First-principles data

* La2NiTiO6 (P21/c): r²SCAN+U mass per unit volume 6.55 g/cm3, energy relative to the most stable decomposition products -28 meV/atom
* Eu₂AsCl (R-3m): r²SCAN mass per unit volume 6.04 g/cm3, energy relative to the most stable decomposition products 7 meV/atom, E_coh per atom 4.07 eV atom⁻¹
* Ni₃Li₅N₃ (P-62m): r²SCAN mass per unit volume 3.36 g/cm3, energy relative to the most stable decomposition products -36 meV/atom, E_coh per atom 3.70 eV atom⁻¹, DOS at the Fermi level 0.30 per eV per atom
* half-Heusler CoVGe: r²SCAN mass per unit volume 7.41 g/cm3, energy relative to the most stable decomposition products -95 meV/atom, E_coh per atom 4.80 eV atom⁻¹
* AlInO₃ (P6₃/mmc): r²SCAN mass per unit volume 5.80 g/cm3, energy relative to the most stable decomposition products 32 meV/atom, E_coh per atom 5.45 eV atom⁻¹
* CoMnTe (F-43m): r²SCAN mass per unit volume 8.03 g/cm3, energy relative to the most stable decomposition products 257 meV/atom, E_coh per atom 3.56 eV atom⁻¹, DOS at the Fermi level 0.41 per eV per atom
* AlZr₄Ge (I422): r²SCAN mass per unit volume 6.28 g/cm3, energy relative to the most stable decomposition products 3 meV/atom, E_coh per atom 5.64 eV atom⁻¹, DOS at the Fermi level 0.75 per eV per atom
* Hg₅Se₄S (R3m): r²SCAN mass per unit volume 7.78 g/cm3, energy relative to the most stable decomposition products 15 meV/atom, E_coh per atom 1.78 eV atom⁻¹, DOS at the Fermi level 0.01 per eV per atom
* Ca2IrB (R3m): optB86b-vdW mass per unit volume 5.29 g/cm3, energy relative to the most stable decomposition products 36 meV/atom, DOS at the Fermi level 0.58 per eV per atom
* SnTi₃O₈ (Cmmm): r²SCAN+rVV10 mass per unit volume 5.02 g/cm3, energy relative to the most stable decomposition products 31 meV/atom, E_coh per atom 6.41 eV atom⁻¹
* Ta₂SrN₄ (Cmcm): r²SCAN mass per unit volume 9.57 g/cm3, energy relative to the most stable decomposition products 3 meV/atom, E_coh per atom 6.57 eV atom⁻¹
* Pd₃YS₄ (Pm-3n): r²SCAN mass per unit volume 6.00 g/cm3, energy relative to the most stable decomposition products 4 meV/atom, E_coh per atom 4.58 eV atom⁻¹, DOS at the Fermi level 0.42 per eV per atom
* Ti₃B₄ (Immm): r²SCAN mass per unit volume 4.56 g/cm3, energy relative to the most stable decomposition products -3 meV/atom, DOS at the Fermi level 0.30 per eV per atom [experimental value: density = 4.56 g/cm³ (orthorhombic, theoretical (X-ray) density)]
* CuIr₄ (R-3m): r²SCAN mass per unit volume 20.08 g/cm3, energy relative to the most stable decomposition products 32 meV/atom, E_coh per atom 6.42 eV atom⁻¹, DOS at the Fermi level 0.84 per eV per atom
* Ir₃Ni₂Sr (P6/mmm): r²SCAN mass per unit volume 13.36 g/cm3, energy relative to the most stable decomposition products 33 meV/atom, E_coh per atom 5.58 eV atom⁻¹, DOS at the Fermi level 0.94 per eV per atom
* Co₂FeMn (Fm-3m): r²SCAN mass per unit volume 8.26 g/cm3, energy relative to the most stable decomposition products 19 meV/atom, E_coh per atom 4.54 eV atom⁻¹, DOS at the Fermi level 0.39 per eV per atom
* Nb2VC3 (C2/m): r²SCAN mass per unit volume 7.12 g/cm3, energy relative to the most stable decomposition products 75 meV/atom, E_coh per atom 7.29 eV atom⁻¹, DOS at the Fermi level 0.34 per eV per atom
* rhombohedral FeBiO₃ (R3c): r²SCAN+U+rVV10 mass per unit volume 8.42 g/cm3, energy relative to the most stable decomposition products -6 meV/atom [experimental value: density = 8.39 g/cm³ (polycrystal, X-ray)]
* Pb₃CaSe₄ (Cmmm): r²SCAN+rVV10 mass per unit volume 7.17 g/cm3, energy relative to the most stable decomposition products 15 meV/atom, E_coh per atom 3.86 eV atom⁻¹
* BeSe (P63/mmc): r²SCAN mass per unit volume 4.92 g/cm3, energy relative to the most stable decomposition products 565 meV/atom, E_coh per atom 3.54 eV atom⁻¹ [experimental value: BeSe (F-43m): cohesive energy = 725 kJ/mol (heats of formation); BeSe (sphalerite, F-43m): density = 4.315 g/cm³]
* Cd₂CuBS₄ (I-4): r²SCAN mass per unit volume 4.67 g/cm3, energy relative to the most stable decomposition products 40 meV/atom, E_coh per atom 3.59 eV atom⁻¹
* Ga₃Dy (R-3m): r²SCAN mass per unit volume 8.17 g/cm3, energy relative to the most stable decomposition products 10 meV/atom, DOS at the Fermi level 0.27 per eV per atom
* ScCuKTe₃ (Cmcm): r²SCAN mass per unit volume 4.90 g/cm3, energy relative to the most stable decomposition products 22 meV/atom, E_coh per atom 3.60 eV atom⁻¹, DOS at the Fermi level 0.45 per eV per atom
* In₅As₃S₃ (Cm): r²SCAN+rVV10 mass per unit volume 4.92 g/cm3, energy relative to the most stable decomposition products 38 meV/atom, E_coh per atom 3.39 eV atom⁻¹